With DFT-r2SCAN, we obtain for tetragonal Ba2CuIrO6 in #87 (remark: not the ground state) a largest single-site spin moment (m_max) of 1.291 μB.